First-principles data

Calculations on the O atom (of those within 4 Å) whose 1s level changes most at an O vacancy (charge 0) in amorphous InGaZnO4 of low density (4.75 g/cm³) with LAK with a full core hole on r²SCAN geometries (remark: such values missed their lab check; a learned potential made the glass; some sites aren't minima in HSE06; some sites include a lasting rearrangement of the glass) yield an onset of the O K-edge absorption (where the cross-section reaches 0.25 Mb, with 1 eV broadening, calibrated to ZnO's measured peak, mean over the 6 sites where it's bonded to 1 In, 1 Ga and 1 Zn) of 531.04 eV, a centroid of the O K-edge absorption (over 528 to 548 eV, with 1 eV broadening, calibrated to ZnO's measured peak, mean over 32 sites) of 538.35 eV, a centroid of the O K-edge absorption (over 528 to 548 eV, with 1 eV broadening, calibrated to ZnO's measured peak, lowest of 32 sites) of 538.01 eV, a centroid of the O K-edge absorption (over 528 to 548 eV, with 1 eV broadening, calibrated to ZnO's measured peak, highest of 32 sites) of 538.95 eV, a scatter (1σ) of the centroid of the O K-edge absorption (over 32 sites) of 0.20 eV and a centroid of the O K-edge absorption (over 528 to 548 eV, with 1 eV broadening, calibrated to ZnO's measured peak, mean over the 5 sites where it's bonded to 2 In and 1 Ga) of 538.48 eV. Calculations on an O atom (neighbours Zn at 2.00 Å (which has 4 O), Zn at 2.08 Å (6 O), In at 2.11 Å (5 O), In at 2.16 Å (5 O); 2.46 Å from the defect) at an O vacancy (charge +2; the missing O was bonded to 2 In and 1 Zn; nearest metals In at 2.3 Å, Zn at 2.6 Å, Zn at 2.8 Å, In at 2.9 Å and Zn at 3.2 Å) in amorphous 2:1:2 indium-gallium-zinc oxide (smeared by 1 eV, energy axis anchored to the peak position measured for ZnO) with r²SCAN with a full core hole (remark: such values missed their lab check; a learned potential made the glass) yield an onset of the O K-edge absorption (where the cross-section reaches 0.25 Mb) of 531.50 eV, a centroid of the O K-edge absorption (over 528 to 548 eV) of 538.39 eV, a peak energy of the O K-edge absorption (1st of 2 peaks) of 535.9 eV and a peak energy of the O K-edge absorption (2nd of 2 peaks) of 539.7 eV. With r²SCAN with half a core hole, we obtain for an O atom (of a hydroxyl; neighbours Ga at 1.90 Å (which has 4 O), Zn at 2.11 Å (5 O), Zn at 2.14 Å (5 O); H at 1.000 Å; 1.0 Å from the defect) at interstitial H (charge +1; as a hydroxyl; nearest metals Ga at 2.3 Å, Zn at 2.4 Å, Ga at 2.5 Å, Ga at 2.5 Å and Zn at 2.6 Å) in non-crystalline Ga-Zn oxide of metal composition Ga:Zn = 2:1 (smeared by 1 eV, energy axis anchored to the peak position measured for ZnO) (remark: such values missed their lab check; a learned potential made the glass) an onset of the O K-edge absorption (where the cross-section reaches 0.25 Mb) of 534.33 eV, a centroid of the O K-edge absorption (over 528 to 548 eV) of 540.57 eV, a peak energy of the O K-edge absorption (1st of 2 peaks) of 537.7 eV and a peak energy of the O K-edge absorption (2nd of 2 peaks) of 541.2 eV. Calculations on an O atom (neighbours Ga at 1.92 Å (which has 4 O), Ga at 1.96 Å (4 O), Ga at 1.97 Å (4 O), In at 2.45 Å (6 O); 2.22 Å from the defect) at an O vacancy (charge +2; the missing O was bonded to 1 In and 2 Ga; nearest metals Ga at 1.9 Å, Ga at 2.1 Å, In at 2.1 Å, In at 3.3 Å and Ga at 3.5 Å) in amorphous 3:2:1 indium-gallium-zinc oxide (smeared by 1 eV, energy axis anchored to the peak position measured for ZnO) with r²SCAN with a full core hole (remark: such values missed their lab check; a learned potential made the glass; includes a lasting rearrangement of the glass) yield an onset of the O K-edge absorption (where the cross-section reaches 0.25 Mb) of 532.68 eV, a centroid of the O K-edge absorption (over 528 to 548 eV) of 538.63 eV, a peak energy of the O K-edge absorption (1st of 4 peaks) of 534.6 eV, a peak energy of the O K-edge absorption (2nd of 4 peaks) of 537.0 eV, a peak energy of the O K-edge absorption (3rd of 4 peaks) of 543.1 eV and a peak energy of the O K-edge absorption (4th of 4 peaks) of 545.8 eV. Calculations on an O atom (neighbours Zn at 1.88 Å (which has 4 O), Zn at 1.89 Å (4 O), Zn at 1.90 Å (5 O)) in amorphous Ga-Zn oxide (Ga:Zn = 1:2) (defect-free, quenched sample 1, 1 eV broadening, energy scale calibrated to ZnO's measured peak) with LAK with a full core hole on r²SCAN geometries (remark: such values missed their lab check; a learned potential made the glass) yield an onset of the O K-edge absorption (where the cross-section reaches 0.25 Mb) of 531.62 eV, a centroid of the O K-edge absorption (over 528 to 548 eV) of 538.44 eV, a peak energy of the O K-edge absorption (1st of 3 peaks) of 536.0 eV, a peak energy of the O K-edge absorption (2nd of 3 peaks) of 541.2 eV and a peak energy of the O K-edge absorption (3rd of 3 peaks) of 543.3 eV. Calculations on an O atom (neighbours Zn at 1.92 Å (which has 4 O), Zn at 1.94 Å (4 O), In at 2.09 Å (5 O), Zn at 2.10 Å (5 O)) in non-crystalline In-Zn oxide of metal composition In:Zn = 1:2 (quenched sample no. 4, free of defects, convolved with a 1 eV broadening function, energies calibrated on the observed peak of ZnO) with r²SCAN with half a core hole (remark: such values missed their lab check; a learned potential made the glass) yield an onset of the O K-edge absorption (where the cross-section reaches 0.25 Mb) of 532.13 eV, a centroid of the O K-edge absorption (over 528 to 548 eV) of 539.06 eV, a peak energy of the O K-edge absorption (1st of 3 peaks) of 535.2 eV, a peak energy of the O K-edge absorption (2nd of 3 peaks) of 540.7 eV and a peak energy of the O K-edge absorption (3rd of 3 peaks) of 546.4 eV. Calculations on an O atom (neighbours Ga at 1.88 Å (which has 4 O), Ga at 1.90 Å (4 O), In at 2.12 Å (6 O)) in amorphous 2:2:1 indium-gallium-zinc oxide (quenched sample no. 7, free of defects, convolved with a 1 eV broadening function, energies calibrated on the observed peak of ZnO) with LAK with a full core hole on r²SCAN geometries (remark: such values missed their lab check; a learned potential made the glass) yield an onset of the O K-edge absorption (where the cross-section reaches 0.25 Mb) of 532.56 eV, a centroid of the O K-edge absorption (over 528 to 548 eV) of 538.45 eV, a peak energy of the O K-edge absorption (1st of 3 peaks) of 534.2 eV, a peak energy of the O K-edge absorption (2nd of 3 peaks) of 536.7 eV and a peak energy of the O K-edge absorption (3rd of 3 peaks) of 543.4 eV. Calculations on an O atom (neighbours Ga at 1.85 Å (which has 4 O), Zn at 1.91 Å (4 O), Zn at 1.93 Å (4 O)) in amorphous Ga-Zn oxide (Ga:Zn = 1:5) (defect-free, quenched sample 2, 1 eV broadening, energy scale calibrated to ZnO's measured peak) with r²SCAN with half a core hole (remark: such values missed their lab check; a learned potential made the glass) yield an onset of the O K-edge absorption (where the cross-section reaches 0.25 Mb) of 532.19 eV, a centroid of the O K-edge absorption (over 528 to 548 eV) of 539.16 eV, a peak energy of the O K-edge absorption (1st of 3 peaks) of 534.0 eV, a peak energy of the O K-edge absorption (2nd of 3 peaks) of 537.1 eV and a peak energy of the O K-edge absorption (3rd of 3 peaks) of 544.6 eV. Calculations on an O atom (of a hydroxyl; neighbours Ga at 2.04 Å (which has 6 O), In at 2.32 Å (5 O), In at 2.39 Å (6 O); H at 0.971 Å; 0.97 Å from the defect) at interstitial H (charge +1; as a hydroxyl; nearest metals Ga at 2.4 Å, In at 2.6 Å, Ga at 2.9 Å, In at 2.9 Å and In at 3.1 Å) in non-crystalline In-Ga oxide of metal composition In:Ga = 2:1 (smeared by 1 eV, energy axis anchored to the peak position measured for ZnO) with r²SCAN with half a core hole (remark: such values missed their lab check; a learned potential made the glass) yield an onset of the O K-edge absorption (where the cross-section reaches 0.25 Mb) of 533.57 eV, a centroid of the O K-edge absorption (over 528 to 548 eV) of 540.00 eV, a peak energy of the O K-edge absorption (1st of 3 peaks) of 535.8 eV, a peak energy of the O K-edge absorption (2nd of 3 peaks) of 539.6 eV and a peak energy of the O K-edge absorption (3rd of 3 peaks) of 542.2 eV. Calculations on an O atom (neighbours Ga at 1.83 Å (which has 4 O), Ga at 1.93 Å (4 O), Ga at 2.13 Å (5 O), Zn at 2.24 Å (4 O)) in non-crystalline Ga-Zn oxide of metal composition Ga:Zn = 5:1 (quenched sample no. 1, free of defects, convolved with a 1 eV broadening function, energies calibrated on the observed peak of ZnO) with r²SCAN with half a core hole (remark: such values missed their lab check; a learned potential made the glass) yield an onset of the O K-edge absorption (where the cross-section reaches 0.25 Mb) of 532.97 eV, a centroid of the O K-edge absorption (over 528 to 548 eV) of 539.15 eV, a peak energy of the O K-edge absorption (1st of 3 peaks) of 535.1 eV, a peak energy of the O K-edge absorption (2nd of 3 peaks) of 541.1 eV and a peak energy of the O K-edge absorption (3rd of 3 peaks) of 544.1 eV. Calculations on an O atom (of a hydroxyl; neighbours Ga at 1.88 Å (which has 4 O), Ga at 1.89 Å (5 O); H at 1.043 Å; 1.04 Å from the defect) at interstitial H (charge +1; as a hydroxyl; nearest metals Ga at 2.3 Å, Ga at 2.6 Å, Ga at 2.8 Å, Ga at 2.8 Å and Ga at 2.8 Å) in non-crystalline In-Ga oxide of metal composition In:Ga = 1:5 (smeared by 1 eV, energy axis anchored to the peak position measured for ZnO) with r²SCAN with a full core hole (remark: such values missed their lab check; a learned potential made the glass) yield an onset of the O K-edge absorption (where the cross-section reaches 0.25 Mb) of 534.01 eV, a centroid of the O K-edge absorption (over 528 to 548 eV) of 539.92 eV, a peak energy of the O K-edge absorption (1st of 3 peaks) of 535.9 eV, a peak energy of the O K-edge absorption (2nd of 3 peaks) of 538.5 eV and a peak energy of the O K-edge absorption (3rd of 3 peaks) of 540.9 eV. With r²SCAN with half a core hole, we obtain for an O atom (neighbours Ga at 1.85 Å (which has 4 O), Ga at 1.86 Å (5 O), Zn at 2.00 Å (4 O); 1.65 Å from the defect) at an O vacancy (charge +2; the missing O was bonded to 2 Ga and 1 Zn; nearest metals Zn at 1.8 Å, Ga at 2.0 Å, Ga at 2.4 Å, Ga at 3.0 Å and Zn at 3.2 Å) in amorphous Ga-Zn oxide (Ga:Zn = 1:1) (1 eV broadening, energy scale calibrated to ZnO's measured peak) (remark: such values missed their lab check; a learned potential made the glass) an onset of the O K-edge absorption (where the cross-section reaches 0.25 Mb) of 532.53 eV, a centroid of the O K-edge absorption (over 528 to 548 eV) of 539.20 eV, a peak energy of the O K-edge absorption (1st of 3 peaks) of 534.4 eV, a peak energy of the O K-edge absorption (2nd of 3 peaks) of 536.9 eV and a peak energy of the O K-edge absorption (3rd of 3 peaks) of 539.6 eV.